Q: What does LAK give for LaPo (Fm-3m)?
A: The average DOS within approximately ±0.4 eV of the Fermi level is 0.684 states/eV per atom.